diphosphoryl tetrafluoride (311) surface in Cmcm / r2SCAN+rVV10 (remark: perhaps lowered by a distortion) / surface energy: 0.07 J/m2